SiO2 (#152), alpha-quartz form, [10-10] tensile test, cell otherwise relaxed
functional: DFT (r2SCAN)
distance between the Si-O neighbours that the load stretches most (at 25% tensile strain): 1.690 Å
distance between the Si-O neighbours that the load stretches most (at 27.5% tensile strain): 1.705 Å
distance between the Si-O neighbours that the load stretches most (at 30% tensile strain): 1.720 Å
distance between the Si-O neighbours that the load stretches most (at 32.5% tensile strain): 1.740 Å
distance between the Si-O neighbours that the load stretches most (at 35% tensile strain): 1.758 Å
distance between the Si-O neighbours that the load stretches most (at 37.5% tensile strain): 1.778 Å